First-principles data

Q: What does r2SCAN give for a (10-11)-oriented surface of rhombohedral AlFe3Ga (R-3m) (8.3 Å film) (remark: doubtful)?
A: The work function is 4.35 eV.

Task: estimate the HSE03 result for a (100)-oriented surface of orthorhombic CoCu2Ni3 (Pmn2_1) (7.4 Å film).
Answer: work function 4.20 eV

Task: estimate the HSE12 result for a (001)-oriented surface of orthorhombic AlLa3Mg (Cmcm) (5.4 Å film).
Answer: work function 3.06 eV

Task: estimate the optB88-vdW result for a (100)-oriented surface of orthorhombic Cu5Pd (Cmmm) (3.7 Å film).
Answer: work function 4.94 eV

Task: estimate the PBEsol result for a (100)-oriented surface of monoclinic AuMnO3 (P2_1/m) (13.3 Å film) (remark: not the ground state).
Answer: work function 5.74 eV

Q: What does PBEsol give for the (11-20) surface of SrMgZn2Ge2 (P-3m1) (4.3 Å film)?
A: The work function is 3.89 eV.

Task: estimate the r2SCAN+D3(BJ)+SOC result for the (101) surface of Ca3La4 (I4/mmm) (3.7 Å film) (remark: doubtful: the cells may differ in a second way, such as a distortion that only some of them made, so their differences needn't come from the stated change).
Answer: work function 2.85 eV

Task: estimate the PBEsol result for the (10-10) surface of YRu2 (P63/mmc) (9.0 Å film).
Answer: work function 3.16 eV

Task: estimate the r2SCAN result for a (100)-oriented surface of tetragonal AuCuGe2Sr (I-4m2) (8.7 Å film).
Answer: work function 3.99 eV

Task: estimate the PBEsol result for the (110) surface of La5Ga2 (Ibam) (14.0 Å film).
Answer: work function 3.05 eV

Task: estimate the optB88-vdW result for a (101)-oriented surface of tetragonal RhTa2 (I4/mcm) (11.9 Å film).
Answer: work function 4.16 eV

Q: What does PBEsol give for a (101) slab of RuTi3Zn2 (about 9 Å thick ({310} on the underlying cubic axes), with Hf for the outermost Ti)?
A: The work function is 3.86 eV.

Task: estimate the LDA result for the (100) surface of FeCoPd2 (I4/mmm) (3.7 Å film).
Answer: work function 4.87 eV

Task: estimate the HSE06 result for a (100)-oriented surface of tetragonal As4PSn5 (I4/mmm) (8.0 Å film).
Answer: work function 4.94 eV

Task: estimate the BEEF-vdW result for the (100) surface of FeIr2Rh (I-4m2) (7.5 Å film).
Answer: work function 5.22 eV

Q: What does HSE06 give for a (10-10)-oriented surface of hexagonal BaCrS3 (P6_3/mmc) (17.1 Å film)?
A: The work function is 4.50 eV.